Calculated properties

HSEsol predicts that InScN₂ (space group R-3m) has a theoretical band-gap energy of 3.01 eV.

HSE06 hybrid DFT gives AlScN₂ (space group R-3m) a theoretical band-gap energy of 1.93 eV.

In experiments on Y2O3 (Ia-3), the band gap is 5.6 eV (approximate value). PBE0 gives Y2O3 (space group R-3c) a theoretical band-gap energy of 6.80 eV.

HSE06@PBE predicts that a (100) slab of AlGa₄PAs₄ (space group Imm2) (slab thickness = 8.0 Å) (remark: doubtful: the k-points may have missed a band edge, or a crossing of bands) has a theoretical band-gap energy of 1.73 eV.

DFT-LDA predicts that a (0001) slab of WSiGe (space group P3₂12) (slab thickness = 11.1 Å) has a theoretical band-gap energy of 0.00 eV.

HSE06 hybrid DFT gives Ba2TiSnO6 (space group Fm-3m) a theoretical band-gap energy of 4.75 eV.

r2SCAN meta-GGA predicts that a (11-20) slab of In₄AuPt (space group R-3m) (slab thickness = 9.3 Å) has a theoretical band-gap energy of 0.00 eV.

r2SCAN meta-GGA predicts that a (11-20) slab of ScLa₃Ge₃ (space group P-6m2) (slab thickness = 11.7 Å) has a theoretical band-gap energy of 0.00 eV.

Experiment gives bulk In2O3 (bixbyite) an optical gap of 3.7 eV (onset of strong direct absorption, not the fundamental gap, optical absorption). rev-vdW-DF2 predicts that the (110) surface of In2O3 (space group C2/m) (9.5 Å film) has a theoretical band-gap energy of 0.92 eV.

DFT (PBEsol) predicts that a sheet of Mo₂S₃Te has a theoretical band-gap energy of 1.48 eV.

TPSS predicts that Sn₃TiS₄Se₄ (space group C2/m) (remark: doubtful: the gap is so narrow that the bands may be crossed or inverted) has a theoretical band-gap energy of 0.13 eV.

HSE06@PBE predicts that W₂S₃Se (space group Cm) has a theoretical band-gap energy of 1.30 eV.